Within r2SCAN+rVV10 with HSE06 band edges, a DyCl₃(010)/cubic ZnS(110) stack (remark: 4f levels left out) is found to have a valence band step from ZnS to DyCl₃ of -1.71 eV and a conduction band step from ZnS to DyCl₃ of -0.330 eV.

Within r2SCAN+rVV10 with HSE06 band edges, a Na₂S(111)/InSb(111)A stack, fit 2 is found to have a valence band step from InSb to Na₂S of -2.31 eV and a conduction band step from InSb to Na₂S of 1.19 eV.

Within r2SCAN+rVV10 with HSE06 band edges, a Si(111)/Al₅C₃N(0001) stack is found to have a valence band step from Al₅C₃N to Si of 0.808 eV and a conduction band step from Al₅C₃N to Si of -0.377 eV.

a hexagonal BN(0001)/WS₂(0001) stack was studied in r2SCAN+rVV10 with HSE06 band edges, where its valence band step from WS₂ to BN equals -0.761 eV and its conduction band step from WS₂ to BN equals 3.25 eV.

P42/nmc HfO2(001) on Fm-3m BaO(100) was studied in r2SCAN+rVV10 with HSE06 band edges, where its valence band step from BaO to HfO₂ equals -4.50 eV and its conduction band step from BaO to HfO₂ equals -1.42 eV.

Within r2SCAN+rVV10 with HSE06 band edges, Fm-3m NaF(100) on R-3m NaScO2(10-14) is found to have a valence band step from NaScO₂ to NaF of -3.34 eV and a conduction band step from NaScO₂ to NaF of -0.293 eV.

a Si(110)/FeP₂(101) stack, fit 2 was studied in r2SCAN+rVV10 with HSE06 band edges, where its valence band step from FeP₂ to Si equals 0.272 eV and its conduction band step from FeP₂ to Si equals -0.226 eV.

a rhombohedral Al₂O₃(011̄2)/SrSb₂O₆(112̄0) stack, fit 2 was studied in r2SCAN+rVV10 with HSE06 band edges, where its valence band step from SrSb₂O₆ to Al₂O₃ equals 0.248 eV and its conduction band step from SrSb₂O₆ to Al₂O₃ equals 3.59 eV.

a KCl(100)/NdBO₃(101) stack was studied in r2SCAN+rVV10 with HSE06 band edges (remark: 4f levels left out), where its valence band step from NdBO₃ to KCl equals -0.872 eV and its conduction band step from NdBO₃ to KCl equals -0.701 eV.

a rhombohedral Al₂O₃(011̄2)/InGaZnO₄(112̄0) stack was studied in r2SCAN+rVV10 with HSE06 band edges, where its valence band step from InGaZnO₄ to Al₂O₃ equals -0.816 eV and its conduction band step from InGaZnO₄ to Al₂O₃ equals 4.39 eV. Experimentally, the interface of InGaZnO4 with Al2O3 has a valence band offset of 0.95 eV (InGaZnO4's edge is the higher, film) and a conduction band offset of 2.35 eV (Al2O3's edge is the higher, film).

a SiSe₂(110)/cubic ZnS(110) stack was studied in r2SCAN+rVV10 with HSE06 band edges, where its valence band step from ZnS to SiSe₂ equals 0.0232 eV and its conduction band step from ZnS to SiSe₂ equals -0.724 eV.

Within r2SCAN+rVV10 with HSE06 band edges, an InP(110)/BiScO₃(010) stack is found to have a valence band step from BiScO₃ to InP of 1.56 eV and a conduction band step from BiScO₃ to InP of -0.640 eV.